Simulation summary

r2SCAN predicts that the In-Sn compound InSn (P-6m2) has a formation energy from the elements of 0.13 eV atom⁻¹.
ωB97X gives Cs5AuO2Te (P4/mmm) an optical absorption threshold at 10 per micron of 7.325 eV, a R(589 nm) of 5.931 %, an index of refraction n for 589 nm light of 1.644, a k at 589 nm of 0.000, an index of refraction n for 193 nm light of 1.909 and a k at 193 nm of 0.002.
PBEsol gives Al2Sn2O7 (aluminum tin oxide) (C2/c) an electron effective mass of 0.34 m_0.
HSE06 gives cobalt phosphosulphide (P2_1/c) a formation energy from the elements of -0.61 eV atom⁻¹.
MACE-MPA-0 (machine-learned potential) predicts that the Mn-Fe-Pt-Ni compound MnFe2PtNi4 (P4/mmm) (remark: without LO-TO splitting) has an ω_max(Γ) of 257 cm^-1.
r2SCAN+SOC predicts that lanthanum zirconium oxide pyrochlore (+1.2% biaxial strain in the (111) plane) (remark: doubtful) has a directional harmonic mean hole mass ⟨1/m_h*⟩⁻¹ of 0.842 m_0.
r2SCAN gives the Sr-Au-Ga compound Sr2AuGa (Amm2) a bulk modulus of 35 GPa.
rVV10 predicts that the La-Ru-Au-Ga compound LaRuAuGa2 (P4/nmm) has a density of states N(E) averaged over approximately E_F ± 0.2 eV of 0.803 states/eV per atom.